La2SnO (space group Pnma), (210) surface
functional: DFT (r2SCAN)
remark: on (210), with the saddle 0.15 eV below the gas
barrier to splitting gaseous NH3 in r2SCAN: 0.00 eV

rhombohedral CuSc$_{7}$S$_{6}$(3$\bar{2}$$\bar{1}$2) slab (space group R$\bar{3}$)
functional: DFT (r2SCAN)
remark: on (3−2−12), with the saddle 0.09 eV below the gas
barrier to splitting gaseous NH3 in r2SCAN: 0.00 eV

Ca2ZnN2 (space group I4/mmm), (001) surface
functional: DFT (r2SCAN)
remark: on (001), with the saddle 0.40 eV below the gas
barrier to splitting gaseous NH3 in r2SCAN: 0.00 eV

cubic LuNi$_{4}$Sn(100) slab (space group F$\bar{4}$3m)
functional: DFT (r2SCAN)
remark: on (100), with the saddle 0.35 eV below the gas
barrier to splitting gaseous NH3 in r2SCAN: 0.00 eV

orthorhombic UZr$_{2}$C$_{3}$(103) slab (space group Immm)
functional: DFT (r2SCAN)
remark: on (103), with the saddle 0.08 eV below the gas
barrier to splitting gaseous NH3 in r2SCAN: 0.00 eV

B20 MnSi (space group P213), (100) surface
functional: DFT (r2SCAN)
remark: on (100), next to Mn
barrier to splitting gaseous NH3 in r2SCAN: 0.48 eV
barrier to splitting adsorbed NH3 in r2SCAN: 1.46 eV
transition-state energy for splitting NH3 in r2SCAN: 0.48 eV

monoclinic La$_{5}$Se$_{5}$S$_{2}$(001) slab (space group C2/m)
functional: DFT (r2SCAN)
remark: on the LaS side of (001), N next to La, H to S
barrier to splitting gaseous NH3 in r2SCAN: 0.38 eV
barrier to splitting adsorbed NH3 in r2SCAN: 1.36 eV
transition-state energy for splitting NH3 in r2SCAN: 0.38 eV
energy of NH3's fragments side by side in r2SCAN: 0.10 eV

orthorhombic Ca$_{2}$ZnAl(011) slab (space group Pmc2$_{1}$)
functional: DFT (r2SCAN)
remark: on the second side of (011), with the saddle 0.14 eV below the gas
barrier to splitting gaseous NH3 in r2SCAN: 0.00 eV